compound	symmetry	functional	result
LiCu$_{3}$MnSe$_{4}$	P$\bar{4}$3m	r2SCAN + spin-orbit coupling	μ$_{orb}$ of Cu (spins ∥ a) 0.009 Bohr magnetons; μ$_{orb}$ of Mn (spins ∥ a) 0.021 Bohr magnetons; μ$_{orb}$ of Se (spins ∥ a) 0.007 Bohr magnetons
CuScSnTe$_{2}$Se	Cmcm	DFT (r2SCAN)	average Bader charge of Cu 0.23 e; average Bader charge of Sc 1.70 e; average Bader charge of Sn 0.90 e; average Bader charge of Te -0.89 e; average Bader charge of Se -1.05 e